According to LDA+U, CdB$_{2}$PbO$_{6}$ (space group R$\bar{3}$, No. 148) has a mean electronic relative permittivity of 4.610, a long-wavelength refractive index (mean over directions) of 2.147 and a birefringence (extraordinary less ordinary index) of -0.269. According to r2SCAN+D3(BJ)-ATM, AgGeNO (space group Pmc2$_{1}$, No. 26) has a mean electronic relative permittivity of 5.061 and a long-wavelength refractive index (mean over directions) of 2.250. At the PBEsol level, ordered ScAl$_{0.75}$In$_{0.25}$O$_{3}$ (space group P$\bar{1}$, No. 2) shows a mean electronic relative permittivity of 4.567 and a long-wavelength refractive index (mean over directions) of 2.137. At the LDA level, C (space group Fd-3m) (+3% biaxial strain in the (110) plane) shows a mean electronic relative permittivity of 5.911 and a long-wavelength refractive index (mean over directions) of 2.431. In the lab, unstrained C (diamond, Fd-3m) shows an electronic permittivity of 5.5 (300 K) and a refractive index of 2.42 (visible light). According to LDA, ordered Cs$_{0.5}$Rb$_{0.5}$MgCl$_{3}$ (space group Fm$\bar{3}$m, No. 225) has a mean electronic relative permittivity of 3.122, a long-wavelength refractive index (mean over directions) of 1.767 and a birefringence (extraordinary less ordinary index) of 0.000. According to r2SCAN, CaS3 (space group Aea2) (-2.25% biaxial strain in the (001) plane) (remark: doubtful) has a mean electronic relative permittivity of 5.604 and a long-wavelength refractive index (mean over directions) of 2.367. At the r2SCAN level, Rb2SeCl4IBr (space group I4mm) shows a mean electronic relative permittivity of 3.837, a long-wavelength refractive index (mean over directions) of 1.959 and a birefringence (extraordinary less ordinary index) of 0.226. According to r2SCAN+D4, AuKRbP (space group P2$_{1}$/m, No. 11) (remark: doubtful) has a mean electronic relative permittivity of 5.950 and a long-wavelength refractive index (mean over directions) of 2.439. According to r2SCAN+D3(BJ)-ATM, Bi2OSe2 (space group Cmc21) has a mean electronic relative permittivity of 11.86 and a long-wavelength refractive index (mean over directions) of 3.444. According to r2SCAN, YAgSn2S4 (space group P2/m) (-2% uniaxial strain along [001]) (remark: doubtful) has a mean electronic relative permittivity of 10.95 and a long-wavelength refractive index (mean over directions) of 3.309. At the PBEsol level, CdF2 (space group Pnma) shows a mean electronic relative permittivity of 3.159 and a long-wavelength refractive index (mean over directions) of 1.777. As measured, CdF2 (Fm-3m) has a refractive index of 1.562 (at 589 nm). As measured, CdF2 (fluorite, Fm-3m) has an electronic permittivity of 2.4 (80 K). According to PBEsol, K$_{6}$OTe$_{2}$ (space group Fm$\bar{3}$m, No. 225) has a mean electronic relative permittivity of 4.301, a long-wavelength refractive index (mean over directions) of 2.074 and a birefringence (extraordinary less ordinary index) of 0.000. According to r2SCAN+D3(BJ)-ATM, CaBr$_{2}$ (calcium bromide) (space group Fm$\bar{3}$m, No. 225) has a mean electronic relative permittivity of 3.370, a long-wavelength refractive index (mean over directions) of 1.836 and a birefringence (extraordinary less ordinary index) of 0.000. At the r2SCAN level, ZrCs$_{2}$Br$_{3}$Cl$_{3}$ (space group P1, No. 1) shows a mean electronic relative permittivity of 3.089 and a long-wavelength refractive index (mean over directions) of 1.758. At the PBEsol level, NaLi2Lu3S6 (space group C2/m) shows a mean electronic relative permittivity of 5.971 and a long-wavelength refractive index (mean over directions) of 2.444. According to LDA, CuRbCs$_{4}$O$_{2}$Se (space group P4/mmm, No. 123) (remark: doubtful) has a mean electronic relative permittivity of 3.708 and a long-wavelength refractive index (mean over directions) of 1.926. At the PBEsol level, SnAl$_{2}$Se (space group I$\bar{4}$2d, No. 122) (under biaxial strain of +1% in the (110) plane) (remark: doubtful) shows a mean electronic relative permittivity of 13.82 and a long-wavelength refractive index (mean over directions) of 3.718. At the LDA level, Ca3PbS4 (space group P4/mmm) (at 8 GPa) (remark: doubtful) shows a mean electronic relative permittivity of 9.376 and a long-wavelength refractive index (mean over directions) of 3.062. At the r2SCAN level, baddeleyite (zirconium dioxide) shows a mean electronic relative permittivity of 4.854 and a long-wavelength refractive index (mean over directions) of 2.203. Measurements on ZrO2 (P21/c) find a refractive index of 2.19 (baddeleyite, at 589 nm). Measurements on ZrO2 (phase not stated) find an electronic permittivity of 4.8 (refractive index squared). According to r2SCAN+D3(BJ)-ATM, Rb2NbSeBr5 (space group I4mm) has a mean electronic relative permittivity of 4.022 and a long-wavelength refractive index (mean over directions) of 2.006. At the LDA level, RhMgCsCl$_{6}$ (space group P312, No. 149) shows a mean electronic relative permittivity of 3.186, a long-wavelength refractive index (mean over directions) of 1.785 and a birefringence (extraordinary less ordinary index) of -0.190. According to PBEsol, In$_{2}$PdF$_{6}$ (space group Fm$\bar{3}$m, No. 225) (remark: doubtful) has a mean electronic relative permittivity of 3.598 and a long-wavelength refractive index (mean over directions) of 1.897. According to PBEsol, Sn$_{2}$BeMgP$_{2}$As$_{2}$ (space group P1, No. 1) (remark: doubtful) has a mean electronic relative permittivity of 12.07 and a long-wavelength refractive index (mean over directions) of 3.474. According to GAM, ordered Ba$_{0.5}$Sr$_{0.5}$SbO$_{2}$Cl (space group Amm2, No. 38) has a mean electronic relative permittivity of 3.735 and a long-wavelength refractive index (mean over directions) of 1.933. At the r2SCAN+D3(BJ) level, R-niobium(V) oxide shows a mean electronic relative permittivity of 4.718 and a long-wavelength refractive index (mean over directions) of 2.172. In experiments on Nb2O5 (B, C2/c), the refractive index is 2.64 (at 632.8 nm). At the r2SCAN level, YLuO$_{3}$ (space group P2/m, No. 10) shows a mean electronic relative permittivity of 4.166 and a long-wavelength refractive index (mean over directions) of 2.041. According to r2SCAN+D3(BJ), ordered Mg$_{0.5}$Cd$_{0.5}$Te$_{0.25}$S$_{0.75}$ (space group Cm, No. 8) has a mean electronic relative permittivity of 5.017 and a long-wavelength refractive index (mean over directions) of 2.240. At the HLE16 level, In2Si2S3O3 (space group P1) shows a mean electronic relative permittivity of 4.839 and a long-wavelength refractive index (mean over directions) of 2.200. According to r2SCAN, AlPS$_{2}$Te$_{2}$ (space group P1, No. 1) has a mean electronic relative permittivity of 6.919 and a long-wavelength refractive index (mean over directions) of 2.630. According to r2SCAN, ordered CaAl$_{0.5}$Ga$_{0.5}$TaO$_{5}$ (space group C2, No. 5) has a mean electronic relative permittivity of 3.775 and a long-wavelength refractive index (mean over directions) of 1.943. According to PBEsol, CdCaOSe (space group P6$_{3}$mc, No. 186) (remark: doubtful) has a mean electronic relative permittivity of 5.896 and a long-wavelength refractive index (mean over directions) of 2.428. According to r2SCAN+D4, 3C-aluminum nitride has a mean electronic relative permittivity of 4.243, a long-wavelength refractive index (mean over directions) of 2.060 and a birefringence (extraordinary less ordinary index) of 0.000. In the lab, it shows an electronic permittivity of 4.2 (zinc blende). In the lab, AlN (wurtzite, P63mc) shows a refractive index of 2.15 (300 K, infrared).